{"compound": "La2Ta3Si4", "space_group": "P2_1/c", "method": "r2SCAN meta-GGA", "volume-specific absorption cross-section σ_abs/V of a small sphere in H₂O (400–700 nm) [μm²/μm³]": 13, "volume-specific absorption cross-section σ_abs/V of a small sphere in H₂O (700–1350 nm) [μm²/μm³]": 4.7}
{"compound": "Sr2ScPt4Si3", "space_group": "P-4m2", "method": "r2SCAN meta-GGA", "volume-specific absorption cross-section σ_abs/V of a small sphere in H₂O (400–700 nm) [μm²/μm³]": 21, "volume-specific absorption cross-section σ_abs/V of a small sphere in H₂O (700–1350 nm) [μm²/μm³]": 8.4}
{"compound": "MoRh2B4", "space_group": "Immm", "method": "r2SCAN meta-GGA", "volume-specific absorption cross-section σ_abs/V of a small sphere in H₂O (400–700 nm) [μm²/μm³]": 12, "volume-specific absorption cross-section σ_abs/V of a small sphere in H₂O (700–1350 nm) [μm²/μm³]": 4.2}
{"compound": "LaNiPdAl", "space_group": "P-3m1", "method": "r2SCAN meta-GGA", "volume-specific absorption cross-section σ_abs/V of a small sphere in H₂O (400–700 nm) [μm²/μm³]": 20, "volume-specific absorption cross-section σ_abs/V of a small sphere in H₂O (700–1350 nm) [μm²/μm³]": 6.7}
{"compound": "TmZnAl", "space_group": "P6_3/mmc", "method": "r2SCAN meta-GGA", "volume-specific absorption cross-section σ_abs/V of a small sphere in H₂O (400–700 nm) [μm²/μm³]": 19, "volume-specific absorption cross-section σ_abs/V of a small sphere in H₂O (700–1350 nm) [μm²/μm³]": 6.2}
{"compound": "Pd8GaSi2", "space_group": "C2/m", "method": "r2SCAN meta-GGA", "volume-specific absorption cross-section σ_abs/V of a small sphere in H₂O (400–700 nm) [μm²/μm³]": 19, "volume-specific absorption cross-section σ_abs/V of a small sphere in H₂O (700–1350 nm) [μm²/μm³]": 6.8}
{"compound": "Sr5Ca2Sn3N2", "space_group": "Cmmm", "method": "r2SCAN meta-GGA", "volume-specific absorption cross-section σ_abs/V of a small sphere in H₂O (400–700 nm) [μm²/μm³]": 14, "volume-specific absorption cross-section σ_abs/V of a small sphere in H₂O (700–1350 nm) [μm²/μm³]": 4.2}
{"compound": "Zr3PdGa3", "space_group": "C2/m", "method": "r2SCAN meta-GGA", "volume-specific absorption cross-section σ_abs/V of a small sphere in H₂O (400–700 nm) [μm²/μm³]": 17, "volume-specific absorption cross-section σ_abs/V of a small sphere in H₂O (700–1350 nm) [μm²/μm³]": 6.2}